diamond cubic silicon, point defect Al_i, charge +2, spin 1/2, about Td symmetry, nucleus: Si with 4 Si at 2.36 to 2.43 Å and 1 Al at 2.77 Å, 2.77 Å from the atom with the most spin, mean of 6 alike / DD-PBE0 on HSE06 geometries (remark: the isotropic part lacks core polarization) / isotropic hyperfine constant a(²⁹Si) -23.4 MHz / anisotropic ²⁹Si hyperfine constant b (A∥ = a + 2b) -1.04 MHz